Calculated properties

1. TiNi$_7$Sb$_2$As$_2$ [I4/mmm, no. 139]: r²SCAN imaginary dielectric function ε$_2$ (interband only) at 0.5 eV 71, imaginary dielectric function ε$_2$ (interband only) at 0.75 eV 60, imaginary dielectric function ε$_2$ (interband only) at 1 eV 40, imaginary dielectric function ε$_2$ (interband only) at 1.25 eV 41, imaginary dielectric function ε$_2$ (interband only) at 1.5 eV 40, imaginary dielectric function ε$_2$ (interband only) at 2 eV 22
2. TlCrGeS$_3$ [P2$_1$/m, no. 11]: r²SCAN VBM offset between the two spin channels 0.17 eV, energy of the other spin channel's band edge above the conduction band minimum 0.40 eV
3. Rb$_2$In$_2$Sb$_2$O [C2/m, no. 12]: r2SCAN+rVV10 Rb 4p electron count per atom (filled states) 6.0, rubidium 4p band centre (filled states only, valence band top at zero) -11.50 eV, In 5s electron count per atom (filled states) 1.0, indium 5s band centre (filled states only, valence band top at zero) -5.42 eV, In 5p electron count per atom (filled states) 1.6, indium 5p band centre (filled states only, valence band top at zero) -3.72 eV
4. Au$_2$SnBi [Pmmn, no. 59]: r2SCAN+rVV10 Au 5d projected DOS at the Fermi level (states/eV per Au atom) 0.093, Sn 5s projected DOS at the Fermi level (states/eV per Sn atom) 0.081, Sn 5p projected DOS at the Fermi level (states/eV per Sn atom) 0.46, Bi 6s projected DOS at the Fermi level (states/eV per Bi atom) 0.023, Bi 6p projected DOS at the Fermi level (states/eV per Bi atom) 0.53